Calculated properties

Q: What does BEEF-vdW give for InCuCo (I4mm)?
A: The B0 is 117 GPa.

Q: What does GGA-PBEsol give for HgAg2GeS4 (I-42m)?
A: The B0 is 66 GPa.

Q: What does PET-OMat-S (machine-learned potential) give for SnCu5Si (P4/mmm)?
A: The B0 is 112 GPa.

Q: What does PET-MAD-S 1.6 (machine-learned potential) give for Y6As2SbBi3 (C2/m)?
A: The B0 is 57 GPa.

Task: estimate the r²SCAN result for Hg3Mg2S4Se (I-4m2).
Answer: B0 54 GPa

Task: estimate the r²SCAN result for Ga12Mo (Im-3) (remark: doubtful).
Answer: B0 85 GPa

Task: estimate the MACE-MPA-0 (machine-learned potential) result for Al5Ni3Co3Ge (Cmm2).
Answer: B0 178 GPa

Q: What does PET-OMAD-S (machine-learned potential) give for Hg3CdSTe3 (Pmm2)?
A: The B0 is 43 GPa.

Task: estimate the PET-OMat-S (machine-learned potential) result for MnCrIr2 (P2/m).
Answer: B0 257 GPa

Task: estimate the PET-OMAD-S (machine-learned potential) result for Cd4MgS3Se2 (R3m).
Answer: B0 55 GPa

Task: estimate the PET-OMat-S (machine-learned potential) result for FeMnNbHf (F-43m).
Answer: B0 189 GPa

Task: estimate the PET-OMAD-S (machine-learned potential) result for HgTlSbBr6 (P312).
Answer: B0 17 GPa

Task: estimate the PET-OMAD-S (machine-learned potential) result for Bi2InGa (Ama2).
Answer: B0 37 GPa

Q: What does PET-OMat-S (machine-learned potential) give for LuRu2GaC (Cmcm)?
A: The B0 is 153 GPa.

Q: What does MACE-MPA-0 (machine-learned potential) give for MgK2Cl2I2 (I4/mmm) (at 1.5 GPa)?
A: The B0 is 26 GPa.

Q: What does PET-OMat-S (machine-learned potential) give for Co3CaSiGe3O12 (R-3)?
A: The B0 is 194 GPa.